When C_Al in NiAl(110) (Al/Ni-terminated, site depth 2.1 Å) (C relaxes off the site) is calculated with rev-vdW-DF2 (remark: metastable, as a structure with a displaced host atom lies lower), the perpendicular height of carbon measured from the outermost atoms of the clean surface is -1.28 Å, the off-center displacement of C is 1.23 Å, the shortest C–Ni distance is 1.83 Å, the shortest C–Al distance is 2.14 Å, the QTAIM charge of C is -1.00 e and the maximal displacement magnitude among host atoms is 0.42 Å. We ran rev-vdW-DF2 on a single C dopant replacing a host atom 2.3 Å under the Ru(10-11) surface (C relaxes off the site) (remark: metastable, as a structure with a displaced host atom lies lower) and found that its perpendicular height of carbon measured from the outermost atoms of the clean surface is -1.23 Å, its off-center displacement of C is 1.24 Å, its shortest C–Ru distance is 1.94 Å, its QTAIM charge of C is -0.56 e and its maximal displacement magnitude among host atoms is 0.28 Å. When C_Al in RuAl(110) (Al/Ru-terminated, site depth 4.2 Å) (C relaxes off the site) is calculated with rev-vdW-DF2, the perpendicular height of carbon measured from the outermost atoms of the clean surface is -3.43 Å, the off-center displacement of C is 1.15 Å, the shortest C–Ru distance is 2.02 Å, the shortest C–Al distance is 2.12 Å, the QTAIM charge of C is -0.85 e and the maximal displacement magnitude among host atoms is 0.29 Å. When C in place of one W atom 1.5 Å below the W(100) surface (C relaxes off the site) is calculated with rev-vdW-DF2 (remark: metastable, as a structure with a displaced host atom lies over 1 eV lower), the perpendicular height of carbon measured from the outermost atoms of the clean surface is 0.29 Å, the off-center displacement of C is 1.77 Å, the shortest C–W distance is 2.07 Å, the QTAIM charge of C is -1.35 e and the maximal displacement magnitude among host atoms is 0.49 Å. We ran rev-vdW-DF2 on subsurface interstitial C under the Rh(111) surface (1.8 C atoms/nm², most stable site up to 2.15 Å deep) and found that its perpendicular height of carbon measured from the outermost atoms of the clean surface is -0.89 Å, its shortest C–Rh distance is 1.97 Å and its QTAIM charge of C is -0.48 e. When interstitial C in the subsurface of Si-terminated TaSi2(10-12) (1.0 C atoms/nm², most stable site 2.15 to 4.3 Å deep) is calculated with rev-vdW-DF2, the perpendicular height of carbon measured from the outermost atoms of the clean surface is -5.03 Å, the shortest C–Si distance is 1.79 Å, the shortest C–Ta distance is 2.02 Å and the QTAIM charge of C is -2.21 e. When the C_Co defect 2.1 Å beneath the Al/Co-terminated (110) surface of CoAl (C relaxes off the site) is calculated with rev-vdW-DF2, the perpendicular height of carbon measured from the outermost atoms of the clean surface is -0.83 Å, the off-center displacement of C is 2.19 Å, the shortest C–Co distance is 1.81 Å, the shortest C–Al distance is 1.98 Å, the QTAIM charge of C is -1.49 e and the maximal displacement magnitude among host atoms is 0.85 Å. When interstitial C in the subsurface of Al-terminated θ-CuAl2(001) (1.4 C atoms/nm², most stable site 2.15 to 4.3 Å deep) is calculated with rev-vdW-DF2, the perpendicular height of carbon measured from the outermost atoms of the clean surface is -3.58 Å, the shortest C–Al distance is 1.98 Å and the QTAIM charge of C is -2.76 e. When C in place of one Rh atom 0.2 Å below the Al/Rh-terminated RhAl(110) surface (C relaxes off the site) is calculated with rev-vdW-DF2, the perpendicular height of carbon measured from the outermost atoms of the clean surface is 0.16 Å, the off-center displacement of C is 1.39 Å, the shortest C–Rh distance is 1.94 Å, the shortest C–Al distance is 2.05 Å, the QTAIM charge of C is -1.67 e and the maximal displacement magnitude among host atoms is 0.27 Å. We ran rev-vdW-DF2 on the transition state for C diffusion into Si-terminated NiSi2(111) (2.0 C atoms/nm², between its most stable site up to 2.58 Å deep and that 2.58 to 5.16 Å deep) and found that its perpendicular height of carbon measured from the outermost atoms of the clean surface is -3.27 Å, its shortest C–Si distance is 1.83 Å, its shortest C–Ni distance is 1.91 Å and its QTAIM charge of C is -2.12 e. When interstitial C in the subsurface of Si-terminated IrSi(011) (axes b < a < c, 1.3 C atoms/nm², most stable site 2.15 to 4.3 Å deep) is calculated with rev-vdW-DF2 (remark: a whole plane shifted sideways, so it may depend on the slab's size), the perpendicular height of carbon measured from the outermost atoms of the clean surface is -4.55 Å, the shortest C–Si distance is 1.95 Å, the shortest C–Ir distance is 1.96 Å and the QTAIM charge of C is -1.02 e. When C_Si in the topmost plane of tetragonal WSi2(112) (Si termination) (C relaxes off the site) is calculated with rev-vdW-DF2, the perpendicular height of carbon measured from the outermost atoms of the clean surface is -1.26 Å, the off-center displacement of C is 1.75 Å, the shortest C–Si distance is 1.89 Å, the QTAIM charge of C is -2.19 e and the maximal displacement magnitude among host atoms is 0.36 Å. We ran rev-vdW-DF2 on a single C dopant replacing a host atom 2.5 Å under the Mo(111) surface (C relaxes off the site) (remark: metastable, as a structure with a displaced host atom lies over 1 eV lower) and found that its perpendicular height of carbon measured from the outermost atoms of the clean surface is -1.74 Å, its off-center displacement of C is 1.34 Å, its shortest C–Mo distance is 1.96 Å, its QTAIM charge of C is -1.19 e and its maximal displacement magnitude among host atoms is 0.42 Å. We ran rev-vdW-DF2 on C-doped ferromagnetic Co(0001) (one Co site substituted, 4.0 Å below the surface) (C relaxes off the site) and found that its perpendicular height of carbon measured from the outermost atoms of the clean surface is -4.79 Å, its off-center displacement of C is 1.48 Å, its shortest C–Co distance is 1.82 Å, its QTAIM charge of C is -0.70 e, its change in the slab's magnetic moment is -3.6 μB and its maximal displacement magnitude among host atoms is 0.10 Å. We ran rev-vdW-DF2 on one C atom filling a single Ti vacancy 4.0 Å beneath the Al-terminated (110) facet of Al3Ti (C relaxes off the site) and found that its perpendicular height of carbon measured from the outermost atoms of the clean surface is -5.28 Å, its off-center displacement of C is 1.80 Å, its shortest C–Ti distance is 1.98 Å, its shortest C–Al distance is 1.98 Å, its QTAIM charge of C is -2.64 e and its maximal displacement magnitude among host atoms is 0.21 Å. We ran rev-vdW-DF2 on C in place of one Si atom 5.1 Å below the Si-terminated PtSi(011) surface (axes b < a < c, C relaxes off the site) and found that its perpendicular height of carbon measured from the outermost atoms of the clean surface is -3.19 Å, its off-center displacement of C is 2.14 Å, its shortest C–Si distance is 1.84 Å, its shortest C–Pt distance is 2.03 Å, its QTAIM charge of C is -1.43 e and its maximal displacement magnitude among host atoms is 0.49 Å. We ran rev-vdW-DF2 on substitutional C at a top-layer Al site of the Al-terminated γ-TiAl(110) surface (indices of the four-atom cell, C relaxes off the site) and found that its perpendicular height of carbon measured from the outermost atoms of the clean surface is -0.87 Å, its off-center displacement of C is 0.87 Å, its shortest C–Al distance is 2.06 Å, its shortest C–Ti distance is 2.20 Å, its QTAIM charge of C is -1.91 e and its maximal displacement magnitude among host atoms is 0.32 Å. We ran rev-vdW-DF2 on subsurface interstitial C under the Co/Si-terminated CoSi(100) surface (1.3 C atoms/nm², most stable site up to 2.15 Å deep) and found that its perpendicular height of carbon measured from the outermost atoms of the clean surface is -1.01 Å, its shortest C–Co distance is 1.88 Å, its shortest C–Si distance is 1.99 Å and its QTAIM charge of C is -1.49 e. We ran rev-vdW-DF2 on C in place of one Si atom 4.6 Å below the Si/Ti-terminated C54-TiSi2(131) surface (axes a < b < c, C relaxes off the site) and found that its perpendicular height of carbon measured from the outermost atoms of the clean surface is -4.42 Å, its off-center displacement of C is 1.63 Å, its shortest C–Si distance is 1.94 Å, its QTAIM charge of C is -2.25 e and its maximal displacement magnitude among host atoms is 0.22 Å. When C in place of one N atom 4.8 Å below the N-terminated ε-TaN(10-11) surface is calculated with rev-vdW-DF2 (remark: run without spin, though it may be magnetic), the perpendicular height of carbon measured from the outermost atoms of the clean surface is -4.79 Å, the off-center displacement of C is 0.01 Å, the shortest C–Ta distance is 2.07 Å, the QTAIM charge of C is -1.66 e and the maximal displacement magnitude among host atoms is 0.03 Å. We ran rev-vdW-DF2 on the C_Ti defect 1.1 Å beneath the Si/Ti-terminated (0001) surface of Ti5Si3 (C relaxes off the site) and found that its perpendicular height of carbon measured from the outermost atoms of the clean surface is -1.41 Å, its off-center displacement of C is 1.19 Å, its shortest C–Si distance is 1.97 Å, its shortest C–Ti distance is 2.15 Å, its QTAIM charge of C is -2.23 e and its maximal displacement magnitude among host atoms is 0.80 Å. When the transition state for diffusion of C into the Ru/Si-terminated CsCl-type RuSi(110) surface (1.4 C atoms/nm², between its most stable site on the surface and that up to 2.15 Å deep) is calculated with rev-vdW-DF2, the perpendicular height of carbon measured from the outermost atoms of the clean surface is -0.28 Å, the shortest C–Si distance is 1.83 Å, the shortest C–Ru distance is 2.00 Å and the QTAIM charge of C is -1.18 e. When Pd(100) with C at the transition state for inward diffusion (1.6 C atoms/nm², between its most stable site on the surface and that up to 2.15 Å deep) is calculated with rev-vdW-DF2, the perpendicular height of carbon measured from the outermost atoms of the clean surface is -0.99 Å, the shortest C–Pd distance is 1.87 Å and the QTAIM charge of C is -0.23 e. When one C atom filling a single Zr vacancy 4.3 Å beneath the Si-terminated (021) facet of ZrSi2 (axes c < a < b, C relaxes off the site) is calculated with rev-vdW-DF2, the perpendicular height of carbon measured from the outermost atoms of the clean surface is -2.90 Å, the off-center displacement of C is 1.77 Å, the shortest C–Si distance is 1.85 Å, the shortest C–Zr distance is 2.20 Å, the QTAIM charge of C is -2.30 e and the maximal displacement magnitude among host atoms is 0.34 Å.